DFT results

| crystal | space group | theory | remark | result |
|---|---|---|---|---|
| Ag2ZnAl | Pmm2 | r²SCAN | - | energy width ΔE of the hyperbolic window 0.00 eV; interband ε2 averaged over 800–2500 nm 38 |
| C40H24F4N2O8Ru2 | P-1 | r²SCAN+rVV10 | - | D(EF) 0.092 per eV per atom |
| KIr(HF2)F4 | P1 | r²SCAN | - | Curie-Weiss temperature θCW 0.23 K |
| KGdSe2 | R-3m | HSE06 | - | calculated bandgap 2.8 eV |
| C19H14BrNO5 | P21 | r²SCAN+rVV10 | - | ΔEf -0.2 eV/atom |
| Zr5Rh | Cmmm | r²SCAN | metallic, and in good metals electrons carry most of the heat | B/G 2.76; longitudinal sound velocity 4.60 km s⁻¹; transverse elastic wave velocity vt 2.27 km s⁻¹; average elastic wave velocity vm 2.55 km s⁻¹; Debye temperature TD 274 K; κ_min 0.66 W/(m·K) |
| MgNiSi | Pnma | r²SCAN | - | intensity reflection coefficient at 450 nm 42 %; intensity reflection coefficient at 550 nm 51 %; intensity reflection coefficient at 633 nm 59 %; intensity reflection coefficient at 650 nm 60 % |
| Hf2TiPt | P4/mmm | r²SCAN | - | ΔEf -0.6 eV/atom |